compound, space group, system, method, remark, specific surface energy [J/m²]
rhombohedral SnInAu (0001) surface, "R-3m, #166", thickness t = 15.3 Å, r²SCAN, -, 0.41
beta-MoGe2 (1 0 1) surface, "I4/mmm, #139", thickness t = 15.5 Å, GGA-PBE, -, 1.51
tetragonal WGeSi (1 0 0) surface, "I4mm, #107", thickness t = 4.9 Å, SevenNet-0 (machine-learned potential), -, 1.45
tetragonal Co2SrAs2 (1 0 1) surface, "I4/mmm, #139", thickness t = 3.7 Å, r²SCAN, doubtful: it includes the strain energy of another functional's geometry, 1.09
orthorhombic Ni2PdPt (1 1 0) surface, "Pmmm, #47", thickness t = 8.7 Å, LDA, doubtful: it includes the strain energy of another functional's geometry, 2.14
GeSiO4, P21, "(001) surface, 14.1 Å film", PET-OMat-S (machine-learned potential), -, 1.40
trigonal Ga2PSb (11-20) surface, "P3m1, #156", thickness t = 8.3 Å, MACE-MPA-0 (machine-learned potential), -, 0.36
tetragonal Cu3NiRu (1 1 0) surface, "I4mm, #107", thickness t = 5.3 Å, GGA-PBEsol, -, 2.27
TaW3Si8, Cmmm, "(010) surface, 11.8 Å film", GGA-PBEsol, -, 2.60
orthorhombic Al2InScN4 (1 1 0) surface, "Imma, #74", thickness t = 8.7 Å, GGA-PBEsol, -, 1.09
wurtzite InN, P63mc, "(11-20) surface, 3.6 Å film", GGA-PBEsol, doubtful: it includes the strain energy of another functional's geometry, 1.15
β-Mg2P2O7 (1 1 0) surface, "C2/m, #12", thickness t = 5.0 Å, GGA-PBEsol, -, 0.64
tetragonal BeO (1 1 0) surface, "P4_2/mnm, #136", thickness t = 8.2 Å, WC, doubtful: it includes the strain energy of another functional's geometry, 3.96
tetragonal Bi2O2Se (1 0 0) surface, "I4/mmm, #139", thickness t = 5.8 Å, r²SCAN, doubtful: it includes the strain energy of another functional's geometry, 0.86
B20 CoSi, P213, "(001) surface, 8.9 Å film", PET-OMAD-S (machine-learned potential), -, 2.18
rhombohedral Al2CS (11-20) surface, "R-3m, #166", thickness t = 9.6 Å, GGA-PBEsol, doubtful: it includes the strain energy of another functional's geometry, 1.68